First-principles data

crystal & space group & case & method & remark & energy of cleavage [J/m2] \\
\hline
6H-PbI2 & P3m1 & sheet, 3 layers & r²SCAN+D3(BJ) & - & 0.17 \\
rhombohedral YHBrI & R3m, #160 & 2D slab, 2-layer & r²SCAN+D3(BJ) & - & 0.24 \\
ReSeTe & P-1 & sheet, 2 layers & HSE06+D3 & - & 0.33 \\
trigonal AsP & P3m1, #156 & 2D slab, thickness 1 layer & rVV10 & - & 0.36 \\
AuHS & Aem2 & sheet, 1 layer & rVV10 & - & 0.43 \\
rhombohedral CrS2 & R3m, #160 & 2D slab, 2-layer & LDA & - & 0.19 \\
monoclinic Zr3S2Se3Te & Cm, #8 & 2D slab, 2-layer & rVV10 & - & 0.39 \\
monoclinic MgMn2Cl6 & C2/m, #12 & 2D slab, 2-layer & rVV10 & not the ground state & 0.26 \\
Te2As2S & R-3m & sheet, 1 layer & r²SCAN+D3(BJ) & - & 0.35 \\
trigonal HgBr2 & P-3m1, #164 & 2D slab, 2-layer & HSE06+D3 & - & 0.15 \\
Hf3V2S10 & C2/m & sheet, 1 layer & r²SCAN+D3(BJ) & - & 0.37 \\
PtS2Cl2 & C2/m & sheet, 1 layer & SevenNet-l3i5+D3(BJ) (machine-learned potential) & - & 0.23 \\
Bi2OS2 & C2/m & sheet, 1 layer & HSE06+D3 & - & 0.32 \\
Hf3Zr2S5Se5 & Cm & sheet, 1 layer & PET-OMAD-S+D3(BJ) (machine-learned potential) & - & 0.69 \\
W2S3Se & Pc & sheet, 2 layers & PET-OMat-S+D3(BJ) (machine-learned potential) & - & 0.55 \\
tetragonal AcSbOSe2 & P4/nmm, #129 & 2D slab, thickness 1 layer & rVV10 & - & 0.59 \\